{"formula": "SiGeSe4O12", "sg": "P-1", "xc": "r²SCAN", "avg. distance from Si to its 6 NNs [Å]": 1.787}
{"formula": "CaMnRhP2", "sg": "I-4m2", "xc": "r2SCAN+rVV10", "near-Fermi-level density of states (DOS, window half-width ≈ 0.4 eV) [states/eV per atom]": 0.446}
{"formula": "Mg2LaAgF8", "sg": "I4/mmm", "xc": "TASK", "theoretical electronic band gap [eV]": 4.99}
{"formula": "CsSiTe3", "sg": "P-1", "xc": "PET-OMat-S+D3(BJ) (machine-learned potential)", "B_0 [GPa]": 14}
{"formula": "PdNiAuIn", "sg": "Pmmm", "case": "ε_biax = -3% in the (001) plane", "xc": "HSE06", "average volume per atom [Å3/atom]": 15.1}
{"formula": "TiSi2C3", "sg": "I-4m2", "xc": "PBEsol", "lowest optical phonon frequency at Γ (imaginary shown as negative) [1/cm]": 209.3}
{"formula": "As2S2Se", "sg": "R-3m", "xc": "PET-MAD-S 1.6+D3(BJ) (machine-learned potential)", "average volume per atom [Å3/atom]": 21.1}
{"formula": "Na2Li2BaP2", "sg": "R-3m", "xc": "r²SCAN", "remark": "doubtful", "m_h* (harmonic average over directions) [mₑ]": 0.550}
{"formula": "BaCa2LaNi", "sg": "P4/mmm", "xc": "MS-B86bl", "near-Fermi-level density of states (DOS, window half-width ≈ 0.2 eV) [states/eV per atom]": 0.861}
{"formula": "Hf3TaRh4", "sg": "Cm", "xc": "PBEsol", "theoretical electronic band gap [eV]": 0.00}
{"formula": "ordered ZnS0.8Se0.2", "sg": "Imm2", "xc": "Stillinger-Weber (force field)", "remark": "without LO-TO splitting", "ω_max(Γ) [1/cm]": 464}
{"formula": "ordered Sr0.5Ca0.5ZnCl4", "sg": "I-4", "xc": "MACE-MPA-0+D3(BJ) (machine-learned potential)", "average volume per atom [Å3/atom]": 24.4}